DFT results

According to DFT-r2SCAN, AuGeSb [P3m1] (on the lattice of AuGeAs) (remark: without LO-TO splitting) has a highest Γ-point phonon frequency of 170 cm^-1.
At the PET-OMat-S (machine-learned potential) level, the Ru-Co-Ga compound RuCo<sub>2</sub>Ga [Fm-3m, no. 225] (remark: without LO-TO splitting) shows a highest Γ-point phonon frequency of 220 cm^-1.